At the LDA level, hexagonal Co2FeMoP2 [P-62m] shows a D(E) averaged from about 0.4 eV below to about 0.4 eV above EF of 0.839 states/eV per atom, a spin polarization near the Fermi level of -19.91 % and a maximum spin magnetic moment on a single atom of 1.852 μB.
According to AM05, rhombohedral AsAuBrSb [R3m] has a D(E) averaged from about 0.2 eV below to about 0.2 eV above EF of 0.639 states/eV per atom and a mean magnitude of the group velocity on the Fermi surface of 5.325 10⁵ m/s.
At the PET-OMat-S (machine-learned potential) level, orthorhombic CoCuNb [Imma] (-0.8% (001) biaxial strain) shows a mean atomic volume of 13 Å3/atom.
At the GGA-PBEsol level, orthorhombic Al4AsP2Sb [Pmm2] (uniaxial [100] strain of +1.5%) shows a theoretical lowest direct bandgap of 0.729 eV.
At the LDA level, hexagonal Co7Ge4 [P-6m2] (+1.5% equibiaxial strain in (0001), other strain components zero) (remark: doubtful) shows a total energy per atom referenced to zero strain of 8.521 meV per atom.
According to PET-OMat-S+D3(BJ) (machine-learned potential), trigonal S6Sn2Ti [P-3m1] has a B0 of 37 GPa.
According to HSE06@PBE, rhombohedral Br6PbPt [R-3m] has a theoretical lowest direct bandgap of 2.074 eV.
At the PBEsol+D3 level, CdMg2ZnO4 [Pm] shows a hole effective mass mh* harmonically averaged over directions of 1.029 mₑ.
At the GGA-PBEsol level, hexagonal AgAu2Sb [P-6m2] (remark: doubtful) shows a nearest-neighbor distance averaged over all atoms of 2.763 angstrom, a unit-cell parameter a of 4.199 angstrom and a c-axis length of 5.559 angstrom.
According to GGA-PBEsol, Mg5SSe2Te2 [Imm2] (remark: doubtful) has a hole effective mass mh* harmonically averaged over directions of 0.751 mₑ.
According to LDA, rhombohedral C2Ge3Si3Sn2 [R3m] (remark: doubtful: it includes the strain energy of another functional's geometry) has a formation enthalpy of 0.4 eV/atom.
According to GGA-PBE, monoclinic B3Ga2N3P2 [Cm] has a hole effective mass mh* harmonically averaged over directions of 0.366 mₑ.
At the PET-MAD-S 1.6 (machine-learned potential) level, cubic perovskite sodium magnesium fluoride shows a Debye temperature derived from elastic moduli of 589.9 K.
At the MACE-MPA-0 (machine-learned potential) level, orthorhombic Li4ZrO4 (lithium orthozirconate) [Cmcm] shows a formation enthalpy of -2.5 eV/atom. Measurements on Li4ZrO4 (phase not stated) find a formation enthalpy of -567 kcal/mol (single crystal, 298 K).
At the GGA-PBE level, cubic ReSTe [F-43m] (+1.5% (001) biaxial strain) shows a ρ of 8.561 g/cm3, a nearest-neighbor distance averaged over all atoms of 2.507 angstrom, a shortest Te nearest-neighbour distance of 2.829 angstrom, a longest Te bond length in the first coordination shell of 2.852 angstrom and an out-of-plane strain normal to (001) of -1.305 %.
According to HSE06@PBE, monoclinic GeO8Si2Sn [C2] (+1.2% (100) biaxial strain) has a theoretical bandgap energy of 5.1 eV.